Calculated properties

Ga5Pd5Sr2 (Pmmm, orthorhombic)
functional: DFT-r2SCAN
interband ε2 (3 eV): 7.4
interband ε2 (5 eV): 6.4

Ir5Mo4V (P4/mmm, tetragonal)
functional: DFT-r2SCAN
interband ε2 (3 eV): 28
interband ε2 (5 eV): 14